crystal  system  theory  remark  result
aminated monoclinic HfO2(001), with 3.8 bridging NH2 and 3.8 bridging OH per nm²  reaction N-H* + MoO2Cl2 → N-MoO2Cl* + HCl, 1.06 nm² cell, gas at 10 Pa  transition-state theory on HSE06-D3(BJ)//r²SCAN+rVV10  r2SCAN+rVV10 missed its lab check on sticking probabilities; a higher saddle may lie on the way; the slab has a lower form  log10 of the net turnover frequency in s⁻¹ at 150 °C, neglecting competing reactions -0.8; log10 of the net turnover frequency in s⁻¹ at 250 °C, neglecting competing reactions 1.8; log10 of the net turnover frequency in s⁻¹ at 350 °C, neglecting competing reactions 3.4; log10 of the net turnover frequency in s⁻¹ at 450 °C, neglecting competing reactions 4.0
Mo native oxide, modeled as a-MoO3 with 4.1 OH/nm²  reaction O-[C6H11]* + Hf(NMe2)4 → O-Hf(NMe2)3* + [C6H11]NMe2 (Hf(NMe2)4 = tetrakis(dimethylamido)hafnium) at a full inhibitor layer of 3-hexyne (bound by hexyne + H* → C6H11*; 2.7 per nm²), less one molecule per cell,, surface cell area 1.46 nm², p = 10 Pa  transition-state theory on HSE06-D3(BJ)//r²SCAN+rVV10  not checked against measurements; from a constrained structure, not a true saddle; its electronic state is in doubt; one patch of a glass that a learned potential made; with estimated vibrations  log10 of the net turnover frequency in s⁻¹ at 150 °C, neglecting competing reactions -3.5; log10 of the net turnover frequency in s⁻¹ at 250 °C, neglecting competing reactions -3.5; log10 of the net turnover frequency in s⁻¹ at 350 °C, neglecting competing reactions -3.5
a-SiO2 with an OH site density of 4.1 sites/nm²  reaction O-[C5H10F3Si]* + MoCl5 → O-MoCl4* + [C5H10F3Si]Cl at a full inhibitor layer of (dimethylamino)dimethyl(3,3,3-trifluoropropyl)silane (bound by SiMe2(C2H4CF3)(NMe2) + H* → SiC5H10F3* + C2H7N; 2.1 per nm²), surface cell area 1.45 nm², p = 10 Pa  transition-state theory on HSE06-D3(BJ)//r²SCAN+rVV10  not checked against measurements; one patch of a glass that a learned potential made; the slab has a lower form; with estimated vibrations  log10 of the net turnover frequency in s⁻¹ at 250 °C, neglecting competing reactions -17.0; log10 of the net turnover frequency in s⁻¹ at 400 °C, neglecting competing reactions -13.3; log10 of the net turnover frequency in s⁻¹ at 550 °C, neglecting competing reactions -11.0
clean TiN (100) facet  reaction Ru(EtCp)(NC4H4) → C11H12NRu* + H* (by C-H scission, on the surface's metal atoms; Ru(EtCp)(NC4H4) = (ethylcyclopentadienyl)(pyrrolyl)ruthenium) at a full inhibitor layer of bis(dimethylamino)dimethylsilane (bound by SiMe2(NMe2)2 → SiC4H12N* + C2H6N*; 1.1 per nm²), surface cell area 1.78 nm², p = 10 Pa  transition-state theory on optB88-vdW//r²SCAN+rVV10  not checked against measurements; an unconfirmed saddle; assumes that the H is carried off; its electronic state is in doubt; with estimated vibrations  log10 of the net turnover frequency in s⁻¹ at 150 °C, neglecting competing reactions -11.6; log10 of the net turnover frequency in s⁻¹ at 250 °C, neglecting competing reactions -9.6; log10 of the net turnover frequency in s⁻¹ at 350 °C, neglecting competing reactions -8.2
bare W(110) slab  reaction Ru(tmm)(CO)3 → C7H5O3Ru* + H* (by C-H scission; Ru(tmm)(CO)3 = tricarbonyl(trimethylenemethane)ruthenium) at a full inhibitor layer of ethanol (bound by EtOH → C2H5O* + ½ H2; 6.7 per nm²), surface cell area 1.48 nm², p = 10 Pa  transition-state theory on optB88-vdW//r²SCAN+rVV10  not checked against measurements; assumes that the H is carried off; from a constrained structure, not a true saddle; the inhibitors move aside, over an unknown barrier; the top may be a constrained point on the way into the layer; with estimated vibrations  log10 of the net turnover frequency in s⁻¹ at 150 °C, neglecting competing reactions -31.2; log10 of the net turnover frequency in s⁻¹ at 250 °C, neglecting competing reactions -25.9; log10 of the net turnover frequency in s⁻¹ at 350 °C, neglecting competing reactions -22.2
bare Cu(100)  reaction MoCl5 → MoCl4* + Cl*, 1.01 nm² cell, gas at 10 Pa  transition-state theory on r²SCAN+rVV10  this method missed its lab check on sticking probabilities; the product can fall back, so it assumes a further step that takes 1 s; the saddle may be that of another motion  log10 of the net turnover frequency in s⁻¹ at 150 °C, neglecting competing reactions 4.1; log10 of the net turnover frequency in s⁻¹ at 250 °C, neglecting competing reactions 3.9; log10 of the net turnover frequency in s⁻¹ at 350 °C, neglecting competing reactions 3.5; log10 of the net turnover frequency in s⁻¹ at 450 °C, neglecting competing reactions 3.1
bare Ru(0001) slab  reaction HfCl4 → HfCl3* + Cl* at a full inhibitor layer of 1,3-diisopropylimidazol-2-ylidene (bound by IiPr → C9H15N2* + ½ H2; 1.9 per nm²), surface cell area 1.57 nm², p = 10 Pa  transition-state theory on optB88-vdW//r²SCAN+rVV10  not checked against measurements; an unconfirmed saddle; the inhibitors move aside, over an unknown barrier; with estimated vibrations  log10 of the net turnover frequency in s⁻¹ at 150 °C, neglecting competing reactions -13.1; log10 of the net turnover frequency in s⁻¹ at 250 °C, neglecting competing reactions -10.7; log10 of the net turnover frequency in s⁻¹ at 350 °C, neglecting competing reactions -9.5